bare TiN(100) versus amorphous SiO2 with 4.1 OH per nm², initial uptake of MoCl5 after the inhibitor butylphosphonic acid (100 Pa; a full layer wherever it stays), precursor at 10 Pa; transition-state theory on r2SCAN+rVV10 (no better than guessing on published processes) (remark: this method missed its lab check on sticking probabilities; first steps on ideal surfaces, not a film's selectivity; one patch of a glass that a learned potential made; the slab has a lower form; this approach missed its lab check on selectivity; uptake on SiO2 is rough; uptake on TiN(100) is rough); base-10 logarithm of the TiN(100)-to-SiO$_2$ uptake rate ratio at 250 °C -43.5; base-10 logarithm of the TiN(100)-to-SiO$_2$ uptake rate ratio at 400 °C -34.2; base-10 logarithm of the TiN(100)-to-SiO$_2$ uptake rate ratio at 550 °C -28.3